DFT results

Calculations on a single Ru adatom at an A step (with a square microfacet) of Cu(111) with PBEsol (remark: the same calculation in r2SCAN+rVV10 missed its lab check on metal adatoms; the adatom is metastable, as it's lower once it enters or rearranges the surface) yield an E<sub>ad</sub> at the lower side of the step edge (isolated-atom reference, negative = stable) of -5.190 eV.